First-principles data

1. MgSnGe2N4 [Cm]: SevenNet-0 (machine-learned potential) lowest Γ-point phonon frequency excluding acoustic modes (imaginary reported as negative) -95.49 cm⁻¹
2. L10 TiGa, (001) biaxial strain, ε = -2.4%: DFT-PBEsol lowest Γ-point phonon frequency excluding acoustic modes (imaginary reported as negative) 201.7 cm⁻¹
3. ordered Mg₀.₅Zn₀.₅O [P3m1], (11-20) biaxial strain, ε = +3%: DFT-PBEsol lowest Γ-point phonon frequency excluding acoustic modes (imaginary reported as negative) 121.1 cm⁻¹, one-third of the trace of the high-frequency dielectric tensor 3.870
4. Al2Cu [I4/mmm], at 3 GPa: EAM (force field) lowest Γ-point phonon frequency excluding acoustic modes (imaginary reported as negative) 223.6 cm⁻¹